First-principles data

the second transition state in the aqueous cleavage of the Si-Si bond of Si(SiH3)(CH3)(OH)-SiH3 (a cluster model of silicon with carbon) by F⁻ (3 further explicit waters, etchant at 1 mol/L, associative path; at this point: Si-Si breaks) was studied in B3LYP-D4/C-PCM, where its Si-Si distance (bond to the leaving group) equals 3.269 Å and its magnitude of the imaginary frequency equals 87 cm-1.
the second intermediate in the aqueous cleavage of the Si-Si bond of Si(OH)F-Si on an edge of a ten-atom cage cut from silicon and capped with H, as on a (100) face (a cluster model of silicon) by OH⁻ (3 further explicit waters, etchant at 1 mol/L, associative path; at this point: with the bond broken and a new group on the center) was studied in B3LYP-D4/C-PCM, where its Si-Si distance (bond to the leaving group) equals 4.241 Å.
Within B3LYP-D4/C-PCM, the transition state in the aqueous oxidation of the Si-Si bond of SiH(GeH3)2-SiH3 (a cluster model of SiGe) by peracetic acid (3 further explicit waters, etchant at 1 mol/L, one-step oxidation; at this point: 2 Si-O bonds form, Si-Si breaks, O-O breaks and 2 H transfers) is found to have a Si-Si distance (bond to the leaving group) of 2.432 Å, a magnitude of the imaginary frequency of 488 cm-1, a Si-O distance (forming bond) of 2.628 Å and an angle between the forming bond and the bond to the leaving group of 42 degrees.
Within B3LYP-D4/C-PCM, the first transition state in the aqueous cleavage of the Si-Si bond of SiH(SiH3)2-SiH3 (a cluster model of silicon) by NH2O⁻ (3 further explicit waters, etchant at 1 mol/L, associative path; at this point: Si-O forms) is found to have a Si-Si distance (bond to the leaving group) of 2.387 Å, a magnitude of the imaginary frequency of 67 cm-1, a Si-O distance (forming bond) of 2.370 Å and an angle between the forming bond and the bond to the leaving group of 178 degrees.